Relaxed structures from a DFT study of an O vacancy near the interface of orthorhombic HfO2(100) on amorphous SiO2

They can include metastable forms and reference structures, such as a clean host or a free molecule. Learned potentials proposed many of the starting structures, and made any amorphous part.

A periodic cell (Hf50O173Si37, charge +2), relaxed in r2SCAN:
260
Lattice="11.2608 0 0 0.0512 11.2991 0 0 0 25.829" pbc="T T T"
O 6.741 1.041 0.043
O 11.197 10.19 0.012
O 2.883 5.968 0.118
O 9.291 1.865 0.241
O 4.946 7.613 0.23
O 0.368 6.745 0.302
O 7.257 8.813 0.253
O 4.906 4.152 0.35
O 2.499 10.906 0.35
Hf 9.077 4.064 0.918
Hf 2.385 1.819 0.975
Hf 1.103 4.958 1.017
Hf 3.596 9.29 1.105
Hf 11.267 8.555 1.179
Hf 6.818 10.677 1.198
Hf 5.897 2.758 1.267
Hf 4.633 5.841 1.292
Hf 10.425 0.585 1.405
Hf 8.207 7.349 1.387
O 8.761 10.673 1.714
O 4.233 1.591 1.754
O 10.868 3.66 1.831
O 6.567 6.17 1.849
O 1.878 8.406 1.856
O 0.943 1.062 2.436
O 7.652 3.299 2.359
O 2.009 3.353 2.443
O 5.33 10.031 2.362
O 9.894 7.88 2.533
O 3.145 5.539 2.593
O 8.861 5.555 2.558
O 6.472 0.999 2.663
O 4.161 7.847 2.651
O 11 10.166 2.654
O 0.701 6.1 2.929
O 5.268 4.022 2.954
O 7.488 8.587 2.99
O 3.027 10.656 2.993
O 9.757 1.595 3.084
Hf 4.612 0.503 3.579
Hf 0.243 2.816 3.612
Hf 7.029 5.079 3.613
Hf 2.418 7.28 3.607
Hf 9.235 9.641 3.689
Hf 7.913 1.787 3.985
Hf 3.418 4.04 3.986
Hf 10.247 6.265 4.006
Hf 5.646 8.537 3.952
Hf 1.264 10.816 3.963
O 3.486 1.944 4.433
O 10.292 4.202 4.506
O 5.796 6.476 4.458
O 1.245 8.729 4.48
O 8.049 11.033 4.499
O 0.498 1.263 5.003
O 7.261 3.535 5.01
O 9.517 8.061 5.033
O 5.038 10.301 4.995
O 2.735 5.783 5.077
O 1.664 3.518 5.204
O 8.421 5.791 5.192
O 3.915 8.034 5.24
O 10.666 10.323 5.234
O 6.135 1.28 5.269
O 9.112 2.001 5.734
O 4.649 4.231 5.691
O 0.165 6.498 5.711
O 6.904 8.775 5.687
O 2.449 11.027 5.702
Hf 0.054 8.588 6.244
Hf 2.286 1.778 6.254
Hf 9.052 4.055 6.268
Hf 4.544 6.305 6.253
Hf 6.809 10.844 6.254
Hf 10.31 0.616 6.587
Hf 5.819 2.853 6.633
Hf 1.342 5.096 6.633
Hf 8.075 7.382 6.577
Hf 3.63 9.628 6.595
O 10.877 3.944 7.15
O 6.381 6.196 7.096
O 1.889 8.515 7.126
O 8.625 10.77 7.142
O 4.099 1.72 7.168
O 0.819 1.12 7.573
O 9.847 7.921 7.621
O 5.384 10.193 7.64
O 7.588 3.417 7.682
O 3.126 5.631 7.657
O 8.733 5.651 7.815
O 4.245 7.934 7.843
O 10.984 10.159 7.798
O 6.484 1.142 7.927
O 1.966 3.366 7.91
O 0.746 6.228 8.331
O 7.48 8.514 8.341
O 9.72 1.726 8.408
O 5.218 3.931 8.401
O 3.055 10.765 8.358
Hf 2.476 7.385 8.85
Hf 9.169 9.702 8.848
Hf 4.707 0.633 8.935
Hf 0.162 2.869 8.921
Hf 6.897 5.192 8.882
Hf 1.206 10.79 9.123
Hf 10.155 6.391 9.161
Hf 7.877 1.913 9.314
Hf 3.397 4.015 9.323
Hf 5.657 8.665 9.271
O 5.65 6.575 9.67
O 1.2 8.723 9.666
O 10.268 4.331 9.817
O 8.197 11.201 9.925
O 3.495 1.945 9.962
O 0.599 1.219 10.09
O 2.695 5.806 10.228
O 9.541 8.138 10.216
O 10.643 10.342 10.329
O 5.087 10.422 10.262
O 7.249 3.697 10.376
O 8.356 5.949 10.368
O 3.832 8.169 10.525
O 6.132 1.445 10.582
O 1.58 3.52 10.613
O 4.611 4.294 11.03
O 11.251 6.555 11.012
O 6.94 8.916 10.967
O 9.084 2.196 11.126
O 2.237 10.826 11.081
Hf 4.416 6.376 11.42
Hf 0.074 8.655 11.421
Hf 2.145 1.561 11.493
Hf 8.981 4.259 11.471
Hf 9.95 0.427 11.644
Hf 6.694 10.939 11.643
Hf 1.194 5.237 11.832
Hf 8.189 7.523 11.806
Hf 5.869 3.05 12.082
O 6.336 6.342 12.138
Hf 3.376 9.525 12.236
O 1.812 8.265 12.284
O 10.782 3.979 12.502
O 0.271 1.474 12.595
O 8.433 11.047 12.554
O 2.958 5.823 12.801
O 3.449 0.974 12.93
O 9.824 8.173 12.876
O 10.935 10.284 12.906
O 8.742 5.794 12.955
O 6.069 1.269 13.091
O 4.578 7.727 13.145
O 5.164 10.355 13.082
O 7.432 3.796 13.195
O 1.839 3.281 13.285
Si 0.225 2.855 13.419
O 4.493 3.417 13.544
O 7.241 8.268 13.519
Si 6.056 7.205 13.552
Si 4.777 0.524 13.767
O 0.761 5.878 13.755
Si 10.259 9.278 14.014
Si 7.795 5.136 14.126
O 2.642 9.838 14.108
Si 2.245 6.142 14.307
Si 3.131 3.516 14.374
O 6.466 6.005 14.601
O 10.819 2.635 14.828
O 0.271 8.721 14.826
O 2.87 4.906 15.149
O 9.136 9.659 15.117
O 2.503 7.455 15.188
Si 1.838 8.938 15.184
O 4.747 0.696 15.388
O 2.847 2.363 15.469
O 8.686 4.97 15.455
O 0.298 0.322 15.965
Si 10.934 1.786 16.206
Si 4.095 1.854 16.362
O 9.391 7.399 16.357
O 5.059 3.171 16.529
Si 9.138 8.985 16.618
Si 9.364 5.817 16.679
O 1.775 9.598 16.685
O 9.438 1.564 16.78
O 10.794 5.13 17.017
O 0.541 2.71 17.204
Si 0.508 10.509 17.157
O 7.481 3.146 17.412
O 10.403 9.651 17.391
O 7.767 9.245 17.489
Si 5.995 3.64 17.773
O 3.639 1.41 17.859
Si 8.691 2.294 18.017
Si 11.119 3.91 18.05
O 8.574 5.641 18.054
O 6.037 5.226 18.159
O 0.662 0.077 18.519
O 9.783 3.259 18.728
O 8.083 1.208 19.04
O 5.489 2.785 19.047
Si 7.306 5.886 18.985
Si 7.094 9.003 18.975
O 0.852 4.363 19.211
O 5.47 9.082 19.219
Si 4.199 1.859 19.334
O 7.36 7.455 19.344
O 1.294 6.934 19.633
O 7.755 10.088 20.01
Si 0.291 10.973 20.032
O 4.657 0.527 20.111
O 0.515 9.388 20.058
Si 8.39 0.242 20.302
Si 1.265 5.457 20.291
O 9.985 0.049 20.427
O 3.243 2.663 20.392
O 7.468 5.078 20.366
O 3.072 8.725 20.413
Si 1.528 8.253 20.542
Si 4.678 8.751 20.614
O 2.745 5.167 20.858
O 1.174 0.426 21.1
O 5.136 4.219 21.257
O 5.206 7.383 21.324
Si 3.582 3.912 21.405
Si 6.66 4.518 21.638
O 0.26 5.473 21.574
Si 4.74 0.158 21.686
O 5.03 9.875 21.731
O 7.408 3.138 22.043
O 1.046 7.926 22.062
Si 7.461 1.52 22.2
O 5.95 0.959 22.391
O 3.396 0.544 22.461
Si 1.795 0.654 22.553
O 6.554 5.667 22.796
Si 0.468 6.57 22.753
Si 5.522 6.924 22.849
O 3.311 3.733 23.005
O 1.41 2.098 23.183
O 4.135 6.609 23.618
O 10.37 6.685 23.619
O 1.328 10.842 23.632
O 8.221 1.337 23.652
O 6.218 8.12 23.725
O 1.633 6.167 23.787
Si 2.509 2.879 24.113
Si 2.849 6.885 24.579
O 3.389 1.825 24.975
Si 7.951 1.874 25.139
O 2.672 8.405 25.131
Si 10.169 6.39 25.208
Si 5.885 8.62 25.206
Si 1.181 11.033 25.212
O 7.45 3.373 25.517
O 1.858 3.56 25.5
O 10.669 4.756 25.506
O 5.208 10.053 25.573
O 0.619 1.2 25.735
O 8.625 5.847 25.78
O 9.672 7.935 25.809

A periodic cell (Hf50O173Si37, charge +2), relaxed in r2SCAN:
260
Lattice="11.2608 0 0 0.0512 11.2991 0 0 0 25.829" pbc="T T T"
O 9.666 7.894 -0.001
O 11.12 10.213 0.029
O 9.167 2.12 0.148
O 6.788 1.095 0.217
O 4.992 7.677 0.22
O 5.102 4.225 0.324
O 0.451 6.811 0.251
O 7.308 8.873 0.326
O 2.414 10.934 0.358
Hf 2.332 1.831 0.979
Hf 9.249 4.108 1.017
Hf 1.258 5.086 1.017
Hf 3.554 9.302 1.038
Hf 4.641 5.899 1.249
Hf 11.246 8.564 1.185
Hf 5.746 2.733 1.342
Hf 6.795 10.668 1.313
Hf 10.38 0.637 1.431
Hf 8.213 7.341 1.387
O 4.144 1.607 1.843
O 1.868 8.446 1.841
O 8.746 10.79 1.758
O 10.981 3.79 1.871
O 6.555 6.24 1.882
O 7.57 3.353 2.164
O 0.876 1.088 2.447
O 5.259 10.037 2.394
O 2.03 3.32 2.511
O 3.062 5.533 2.465
O 9.869 7.909 2.544
O 8.869 5.562 2.589
O 4.15 7.824 2.62
O 6.395 1.013 2.749
O 10.96 10.217 2.655
O 0.689 6.19 2.923
O 9.71 1.757 3.012
O 5.219 4.048 2.964
O 7.47 8.681 2.964
O 2.975 10.694 3.019
Hf 4.541 0.494 3.649
Hf 7.008 5.097 3.595
Hf 2.403 7.318 3.594
Hf 0.269 2.848 3.653
Hf 9.226 9.651 3.716
Hf 5.625 8.543 3.945
Hf 7.888 1.784 3.987
Hf 3.394 4.063 3.983
Hf 10.251 6.294 4.033
Hf 1.231 10.832 3.982
O 3.493 1.987 4.495
O 10.313 4.241 4.52
O 5.79 6.485 4.454
O 1.225 8.749 4.473
O 8.068 11.069 4.515
O 7.263 3.532 4.942
O 0.479 1.28 5.011
O 2.739 5.795 5.028
O 9.512 8.069 5.041
O 5.033 10.296 5.014
O 1.654 3.535 5.228
O 8.404 5.797 5.189
O 3.904 8.046 5.227
O 10.655 10.334 5.249
O 6.138 1.281 5.325
O 9.114 2.014 5.715
O 4.65 4.249 5.697
O 0.174 6.517 5.721
O 6.912 8.784 5.661
O 2.452 11.05 5.705
Hf 2.28 1.795 6.285
Hf 9.046 4.062 6.266
Hf 4.535 6.315 6.252
Hf 0.054 8.6 6.266
Hf 6.803 10.841 6.279
Hf 10.293 0.629 6.607
Hf 5.791 2.858 6.646
Hf 1.331 5.108 6.648
Hf 8.058 7.388 6.584
Hf 3.618 9.632 6.606
O 6.366 6.205 7.099
O 1.891 8.517 7.119
O 4.088 1.73 7.194
O 10.872 3.951 7.152
O 8.618 10.781 7.157
O 0.806 1.123 7.578
O 3.115 5.642 7.643
O 9.842 7.919 7.617
O 5.372 10.192 7.632
O 7.569 3.418 7.655
O 8.719 5.649 7.806
O 4.241 7.936 7.843
O 10.975 10.162 7.801
O 1.965 3.369 7.922
O 6.476 1.14 7.96
O 0.744 6.223 8.342
O 7.471 8.518 8.326
O 9.71 1.733 8.406
O 5.204 3.926 8.418
O 3.048 10.769 8.367
Hf 4.705 0.627 8.949
Hf 0.164 2.866 8.933
Hf 6.887 5.187 8.886
Hf 2.483 7.384 8.861
Hf 9.164 9.693 8.861
Hf 1.2 10.768 9.132
Hf 10.141 6.383 9.156
Hf 7.873 1.905 9.328
Hf 5.653 8.654 9.285
Hf 3.394 4 9.358
O 1.189 8.709 9.64
O 5.64 6.556 9.681
O 10.237 4.317 9.79
O 8.215 11.203 9.945
O 3.496 1.933 9.992
O 0.609 1.204 10.087
O 2.706 5.803 10.24
O 9.531 8.124 10.207
O 5.133 10.423 10.222
O 10.639 10.327 10.328
O 7.246 3.686 10.369
O 8.34 5.946 10.363
O 6.138 1.435 10.624
O 1.568 3.522 10.608
O 3.84 8.164 10.55
O 11.226 6.528 10.998
O 6.94 8.901 10.96
O 9.085 2.188 11.132
O 4.612 4.27 11.065
O 2.212 10.773 11.118
Hf 4.418 6.372 11.446
Hf 0.098 8.618 11.394
Hf 2.14 1.518 11.499
Hf 8.98 4.253 11.452
Hf 9.92 0.401 11.642
Hf 6.678 10.903 11.656
Hf 1.212 5.261 11.836
Hf 8.171 7.522 11.815
Hf 5.867 3.009 12.108
O 6.335 6.345 12.151
O 1.759 8.165 12.313
Hf 3.267 9.441 12.348
O 10.802 3.984 12.447
O 0.252 1.468 12.588
O 8.424 11.01 12.567
O 2.98 5.785 12.839
O 8.743 5.775 12.943
O 9.826 8.17 12.853
O 10.986 10.286 12.897
O 3.41 0.926 12.957
O 5.128 10.291 13.046
O 6.031 1.213 13.138
O 1.89 3.241 13.238
O 7.441 3.766 13.202
O 4.567 7.693 13.198
Si 0.266 2.878 13.35
O 4.521 3.367 13.587
Si 6.062 7.194 13.579
O 7.265 8.227 13.565
Si 4.734 0.434 13.765
O 0.767 5.791 13.779
Si 10.296 9.273 13.954
Si 7.79 5.124 14.106
O 2.632 9.793 14.249
Si 2.242 6.073 14.336
Si 3.143 3.457 14.379
O 6.456 5.959 14.607
O 10.96 2.737 14.808
O 0.217 8.655 14.847
O 9.195 9.709 15.079
O 2.869 4.831 15.177
Si 1.779 8.857 15.227
O 2.444 7.377 15.262
O 4.638 0.49 15.398
O 8.712 4.999 15.433
O 2.835 2.291 15.469
O 0.373 0.338 15.93
Si 11.078 1.856 16.137
Si 4.028 1.667 16.362
O 5.143 2.841 16.518
O 9.395 7.436 16.494
Si 8.961 8.987 16.488
O 9.564 1.598 16.614
Si 9.365 5.797 16.684
O 1.553 9.471 16.776
O 10.788 5.122 17.059
O 7.485 9.266 17.114
O 0.636 2.744 17.204
Si 0.478 10.59 17.159
O 7.532 2.798 17.568
O 10.052 9.926 17.583
Si 6.026 3.269 17.79
O 3.527 1.313 17.886
Si 8.871 2.067 17.985
O 8.534 5.512 18.017
Si 11.15 3.894 18.076
O 5.985 4.852 18.062
O 0.608 0.197 18.484
O 6.767 7.252 18.597
Si 6.931 8.822 18.618
O 9.865 3.106 18.734
O 8.565 0.681 18.797
Si 7.149 5.72 18.772
O 5.504 2.484 19.092
Si 9.237 10.534 19.094
O 0.845 4.414 19.24
O 5.555 9.303 19.316
Si 4.109 1.735 19.371
O 8.175 9.411 19.5
O 1.547 6.959 19.664
O 1.361 9.553 19.817
Si 0.604 10.93 20.019
O 4.424 0.399 20.197
O 7.408 5.321 20.301
Si 1.312 5.49 20.32
O 10.299 10.622 20.276
O 3.272 2.657 20.437
Si 1.841 8.247 20.599
O 3.407 8.523 20.828
Si 4.975 8.869 20.794
O 2.729 5.112 20.968
O 1.109 0.602 21.146
O 5.172 4.295 21.183
O 5.704 7.545 21.365
Si 3.647 3.901 21.453
O 0.247 5.621 21.538
Si 6.687 4.657 21.568
Si 4.72 0.245 21.787
O 7.492 3.272 21.876
O 0.933 8.103 21.946
O 5.324 10.037 21.874
O 5.764 1.344 22.364
O 3.334 0.4 22.559
Si 1.765 0.726 22.622
Si 0.468 6.724 22.714
O 6.623 5.665 22.839
Si 7.037 2.15 22.924
Si 5.71 7.006 22.898
O 3.501 3.703 23.069
O 1.507 2.197 23.232
O 4.235 6.782 23.515
O 8.129 1.059 23.574
O 10.403 6.742 23.631
O 1.177 10.931 23.64
O 1.724 6.374 23.653
O 6.411 8.147 23.821
Si 2.643 2.905 24.196
O 6.985 2.957 24.401
Si 2.942 7.017 24.508
Si 7.896 1.744 25.048
O 3.436 1.803 25.055
O 2.769 8.526 25.072
Si 10.216 6.386 25.219
Si 5.962 8.693 25.249
Si 1.091 11.07 25.23
O 10.747 4.796 25.517
O 1.951 3.597 25.564
O 5.28 10.127 25.595
O 0.523 1.245 25.75
O 8.637 5.781 25.799
O 2.983 6.022 25.82

A periodic cell (Hf50O173Si37, charge +1, net moment 1 μB), relaxed in r2SCAN:
260
Lattice="11.2608 0 0 0.0512 11.2991 0 0 0 25.829" pbc="T T T"
O 2.954 6.025 0.044
O 9.66 7.925 0.004
O 11.147 10.224 0.017
O 6.775 1.176 0.214
O 9.226 2.027 0.226
O 4.983 7.682 0.226
O 0.419 6.798 0.273
O 7.29 8.881 0.334
O 5.061 4.227 0.38
O 2.442 10.928 0.383
Hf 2.364 1.841 0.974
Hf 9.15 4.091 0.98
Hf 1.182 5.034 1.002
Hf 3.569 9.306 1.054
Hf 11.255 8.58 1.178
Hf 6.805 10.744 1.243
Hf 4.635 5.909 1.273
Hf 10.372 0.659 1.399
Hf 5.828 2.774 1.377
Hf 8.212 7.359 1.406
O 4.189 1.615 1.818
O 10.935 3.706 1.84
O 8.746 10.755 1.753
O 6.555 6.234 1.901
O 1.874 8.437 1.851
O 0.901 1.092 2.437
O 7.623 3.346 2.357
O 5.308 10.053 2.37
O 2.029 3.355 2.486
O 3.107 5.553 2.533
O 9.896 7.911 2.546
O 8.865 5.584 2.592
O 4.159 7.855 2.635
O 10.978 10.21 2.65
O 6.43 1.017 2.756
O 0.698 6.146 2.934
O 5.248 4.047 3.024
O 7.499 8.621 3.018
O 3.001 10.685 3.021
O 9.734 1.678 3.076
Hf 4.566 0.505 3.62
Hf 0.258 2.845 3.625
Hf 7.026 5.109 3.629
Hf 2.412 7.316 3.594
Hf 9.235 9.668 3.7
Hf 5.643 8.557 3.943
Hf 7.902 1.812 4.011
Hf 3.402 4.071 3.99
Hf 10.254 6.296 4.021
Hf 1.238 10.842 3.96
O 3.491 1.982 4.478
O 10.297 4.233 4.519
O 5.789 6.499 4.481
O 1.231 8.748 4.477
O 8.07 11.067 4.528
O 0.495 1.285 5.009
O 7.259 3.559 5.026
O 9.523 8.083 5.046
O 5.046 10.311 5.005
O 2.739 5.808 5.062
O 1.658 3.542 5.225
O 8.417 5.813 5.204
O 3.91 8.058 5.234
O 10.667 10.344 5.245
O 6.145 1.297 5.327
O 9.119 2.027 5.747
O 4.639 4.255 5.725
O 0.17 6.515 5.729
O 6.907 8.792 5.688
O 2.453 11.05 5.708
Hf 2.289 1.799 6.267
Hf 9.056 4.077 6.277
Hf 4.545 6.327 6.255
Hf 0.063 8.605 6.251
Hf 6.815 10.853 6.27
Hf 10.309 0.634 6.595
Hf 5.813 2.875 6.649
Hf 1.346 5.114 6.644
Hf 8.071 7.403 6.582
Hf 3.627 9.642 6.594
O 6.377 6.212 7.113
O 1.9 8.522 7.125
O 4.099 1.736 7.188
O 10.886 3.959 7.16
O 8.628 10.79 7.164
O 0.816 1.134 7.575
O 9.851 7.933 7.625
O 5.378 10.205 7.63
O 7.59 3.429 7.694
O 3.128 5.648 7.666
O 8.731 5.664 7.815
O 10.988 10.17 7.798
O 1.979 3.376 7.922
O 4.25 7.948 7.851
O 6.49 1.152 7.963
O 0.755 6.232 8.349
O 7.483 8.529 8.342
O 9.725 1.734 8.423
O 5.219 3.936 8.431
O 3.058 10.777 8.371
Hf 4.712 0.639 8.935
Hf 0.174 2.875 8.926
Hf 6.898 5.201 8.891
Hf 2.49 7.395 8.858
Hf 9.178 9.704 8.856
Hf 1.209 10.778 9.122
Hf 10.153 6.397 9.155
Hf 7.885 1.921 9.328
Hf 3.402 4.021 9.348
Hf 5.662 8.669 9.281
O 1.197 8.718 9.645
O 5.647 6.57 9.692
O 10.245 4.327 9.794
O 3.511 1.946 9.991
O 8.228 11.212 9.96
O 0.631 1.213 10.08
O 2.714 5.819 10.25
O 9.541 8.137 10.215
O 5.148 10.438 10.218
O 10.651 10.339 10.329
O 7.253 3.7 10.387
O 8.35 5.959 10.369
O 6.15 1.45 10.625
O 1.576 3.536 10.604
O 3.85 8.181 10.564
O 11.236 6.539 11.004
O 6.942 8.91 10.974
O 9.093 2.199 11.142
O 4.618 4.283 11.07
O 2.223 10.78 11.118
Hf 4.429 6.385 11.449
Hf 0.107 8.63 11.394
Hf 2.153 1.53 11.486
Hf 8.992 4.265 11.452
Hf 9.918 0.407 11.64
Hf 6.688 10.916 11.65
Hf 1.223 5.269 11.832
Hf 8.178 7.532 11.815
Hf 5.878 3.022 12.098
O 6.347 6.348 12.161
O 1.766 8.179 12.322
Hf 3.276 9.453 12.341
O 10.81 3.993 12.45
O 0.26 1.473 12.578
O 8.43 11.017 12.578
O 2.989 5.793 12.842
O 8.754 5.782 12.947
O 9.835 8.175 12.856
O 10.989 10.295 12.903
O 3.416 0.931 12.952
O 5.136 10.3 13.045
O 6.039 1.224 13.133
O 1.897 3.251 13.223
O 7.45 3.771 13.211
O 4.58 7.696 13.209
Si 0.276 2.88 13.34
O 4.526 3.368 13.588
Si 6.075 7.197 13.587
O 7.278 8.228 13.577
Si 4.742 0.446 13.756
O 0.774 5.797 13.78
Si 10.304 9.276 13.957
Si 7.802 5.128 14.108
Si 2.249 6.075 14.336
O 2.645 9.799 14.255
Si 3.145 3.46 14.368
O 6.47 5.963 14.617
O 10.984 2.733 14.803
O 0.227 8.657 14.849
O 9.205 9.698 15.089
O 2.871 4.83 15.176
Si 1.79 8.858 15.224
O 2.454 7.377 15.265
O 4.645 0.508 15.39
O 2.812 2.286 15.446
O 8.732 5.003 15.432
O 0.372 0.322 15.936
Si 11.074 1.84 16.125
Si 4.006 1.675 16.345
O 5.088 2.879 16.51
O 9.404 7.428 16.523
Si 8.97 8.98 16.498
O 9.548 1.585 16.567
Si 9.369 5.786 16.699
O 1.564 9.461 16.779
O 10.788 5.106 17.085
O 7.491 9.262 17.117
O 0.614 2.718 17.213
Si 0.49 10.579 17.168
O 7.499 2.801 17.477
O 10.052 9.928 17.595
Si 6.002 3.269 17.772
O 3.509 1.304 17.862
Si 8.821 2.054 17.921
O 8.525 5.477 18.017
Si 11.117 3.856 18.089
O 5.973 4.844 18.088
O 0.644 0.183 18.488
O 6.797 7.24 18.583
Si 6.93 8.81 18.617
O 8.477 0.669 18.715
O 9.811 3.071 18.703
Si 7.149 5.705 18.786
O 5.511 2.44 19.058
Si 9.199 10.561 19.079
Si 4.107 1.705 19.347
O 0.787 4.33 19.289
O 5.533 9.252 19.294
O 8.161 9.421 19.507
O 1.452 6.882 19.651
O 1.167 9.454 19.79
Si 0.574 10.909 20.017
O 4.403 0.349 20.144
O 7.402 5.338 20.318
Si 1.273 5.424 20.345
O 10.244 10.75 20.262
O 3.283 2.634 20.412
Si 1.755 8.185 20.56
O 3.325 8.501 20.692
Si 4.901 8.802 20.749
O 2.723 5.083 20.936
O 1.174 0.51 21.144
O 5.172 4.273 21.166
Si 3.648 3.878 21.435
O 5.6 7.48 21.355
Si 6.684 4.637 21.576
O 0.245 5.55 21.59
Si 4.748 0.196 21.728
O 7.502 3.26 21.829
O 5.23 9.952 21.841
O 0.924 8.04 21.95
O 5.929 1.179 22.2
O 3.404 0.473 22.54
Si 1.818 0.709 22.62
Si 0.458 6.679 22.748
O 6.601 5.657 22.838
Si 7.042 2.124 22.884
Si 5.667 6.981 22.907
O 3.485 3.689 23.046
O 1.495 2.184 23.186
O 4.205 6.755 23.548
O 10.386 6.734 23.645
O 1.268 10.907 23.65
O 8.236 1.295 23.67
O 1.707 6.344 23.695
O 6.378 8.136 23.809
Si 2.617 2.895 24.172
O 6.643 2.928 24.256
Si 2.919 7.003 24.553
O 3.392 1.778 25.022
Si 7.833 2.054 25.114
O 2.747 8.52 25.089
Si 10.185 6.4 25.24
Si 5.953 8.693 25.247
Si 1.133 11.072 25.238
O 1.937 3.605 25.529
O 10.704 4.796 25.528
O 5.27 10.131 25.564
O 0.572 1.247 25.739
O 8.611 5.823 25.796
